Simulation summary

## MgSn2F6 (Pa-3)
DFT-r2SCAN results
atomic volume: 18 Å3/atom

## LaSb3F12 (R3m)
r2SCAN+D3 results
crystallographic density Dx: 5.17 g cm⁻³

## RbScS2 (R-3m)
DFT-PBE results
enthalpy of formation: -1.7 eV atom⁻¹

## LiAsTeSe (Cm)
DFT-r2SCAN results
crystallographic density Dx: 4.83 g cm⁻³
ΔE vs. competing phases: 19 meV/atom

## Li5CuBi2 (I-42d)
r2SCAN+rVV10 results
atomic volume: 18 Å3/atom

## Zr5Ge4 (P63/mcm)
DFT-r2SCAN results
crystallographic density Dx: 7.22 g cm⁻³
cohesive energy per atom: 5.77 eV atom⁻¹
N(EF): 0.42 per eV per atom

## Mn3GaN (Pm-3m)
DFT-r2SCAN results
G: 67.4 GPa
E-modulus: 168 GPa

## Mn2(SO3)(OH)2 (Pnma)
r2SCAN+U results
magnetic moment per atom: 0.0 μB per atom